Calculated properties

At the r2SCAN+SOC level, Sc(Zn)× (site 2 of 3) in Sc3Pd2Zn7 [C2/m] (supercell of 36 atoms) shows a density of states within about 0.4 eV of the Fermi level of 0.678 states/eV per atom.
At the mBEEF level, BaAg2VSe2S2 [C2] shows a density of states within about 0.4 eV of the Fermi level of 0.272 states/eV per atom, a spin polarisation near the Fermi level of 81.56 % and a largest spin moment on one atom of 1.358 μB.
According to r2SCAN+SOC, an Au2Zn2In(100) slab [P4/mbm] (slab thickness = 7.8 Å) has a density of states within about 0.2 eV of the Fermi level of 0.323 states/eV per atom.
At the r2SCAN level, the (110) surface of Mg2NiAg [P4/mmm] (15.2 Å film) shows a work function of 4.00 eV.
At the PBEsol level, a Fe3CoPt4(110) slab [P4/mmm] (slab thickness = 7.6 Å) shows a work function of 5.10 eV.
At the r2SCAN level, the (001) surface of TiAl2 [I41/amd] (12.1 Å film) shows a density of states within about 0.2 eV of the Fermi level of 0.456 states/eV per atom.
At the LDA level, the (110) surface of NiAu2 [I4/mmm] (10.0 Å film) shows a density of states within about 0.2 eV of the Fermi level of 1.316 states/eV per atom.
According to WC, the (100) surface of BeCdSe2 [Pmn21] (9.7 Å film) has an ionization potential of 5.85 eV.
According to PBEsol, a SrZn2InGa(100) slab [I4mm] (slab thickness = 8.8 Å) has a work function of 3.59 eV.
At the HSE06 level, AsTeS2 [P1] shows a calculated widest gap near the Fermi level of 1.389 eV and a calculated gap between filled and empty levels of 1.389 eV.
According to LDA, a (100) film of Y2Pd2In (about 8 Å thick, with Pt for the outermost Pd) has a work function of 3.45 eV.
According to BEEF-vdW, Ni6CoPt [P-6m2] has a density of states within about 0.4 eV of the Fermi level of 1.547 states/eV per atom, a spin polarisation near the Fermi level of -71.59 %, a largest spin moment on one atom of 1.895 μB and an energy of mixing from Ni3Pt and Ni3Co in the P63/mmc structure of 13.21 meV/atom.
At the HISS+SOC level, W2Pt4Ni3 [C2/m] shows a calculated band gap of 0.00 eV.
At the SCAN+rVV10 level, Ti substituting for Cu in CuBS2 [I-42d] (25% Ti) shows a net spin moment of the cell of 2.94 μB and a largest spin moment on one atom of 1.733 μB.
At the BLYP level, ScIrRh6 [Fm-3m] shows a density of states within about 0.4 eV of the Fermi level of 0.926 states/eV per atom.
According to r2SCAN, BaAgSi [Immm] has a density of states within about 0.4 eV of the Fermi level of 0.591 states/eV per atom.
According to SOGGA, Sc(La) in low-temperature orthorhombic La2NiO4 (12.5% Sc doping) (remark: doubtful: the moment doesn't fit the electron count, so bands are partly filled on this k-mesh) has a calculated gap between filled and empty levels of 0.000 eV.
At the PBEsol level, a Li2Ba2ZrS5(010) slab [C2/m] (slab thickness = 6.0 Å) shows a surface energy of 0.79 J/m².
At the HSE12 level, a CoNi5(110) slab [P4/mmm] (slab thickness = 6.9 Å) (remark: doubtful: the run may have ended in a false, metastable or unconverged electronic or spin state) shows a density of states within about 0.2 eV of the Fermi level of 0.160 states/eV per atom, a spin polarisation near the Fermi level of 13.16 % and a largest spin moment on one atom of 2.262 μB.
According to rSCAN, In3Ga3PAs5 [R3] has a volume of 25.1 Å³ per atom.
According to HSE06, Au(Pt) (next to 8 Pt and 4 W) in WPt6Ni [P4/mmm] (on 1 of 24 sublattice sites) has a density of states within about 0.4 eV of the Fermi level of 0.436 states/eV per atom, a spin polarisation near the Fermi level of -17.82 %, a net spin moment of the cell of 5.133 μB and a largest spin moment on one atom of 1.032 μB.
At the GAM level, La2Ir4Sn3Sb [P-4m2] shows a density of states within about 0.4 eV of the Fermi level of 0.636 states/eV per atom.
According to r2SCAN, a ReGa3(100) slab [P4_2/mnm] (slab thickness = 12.9 Å) has a density of states within about 0.2 eV of the Fermi level of 0.485 states/eV per atom.
According to HSE06+D3(BJ), S substituting for Br in Zr2Br3Cl3 [P-62m] (1 in 9) has a calculated widest gap near the Fermi level of 0.777 eV and a calculated gap between filled and empty levels of 0.000 eV.